{"compound": "orthorhombic WYN3", "space_group": "Cmcm", "system": "temp. 300 K", "method": "DFT (r2SCAN)", "50% quantile of the κL-weighted phonon frequency distribution for a 100 nm grain size [cm⁻¹]": 103, "90% quantile of the κL-weighted phonon frequency distribution for a 100 nm grain size [cm⁻¹]": 298}
{"compound": "tetragonal lithium ytterbium fluoride", "system": "temp. 600 K", "method": "DFT (r2SCAN)", "50% quantile of the κL-weighted phonon frequency distribution for a 100 nm grain size [cm⁻¹]": 56, "90% quantile of the κL-weighted phonon frequency distribution for a 100 nm grain size [cm⁻¹]": 292}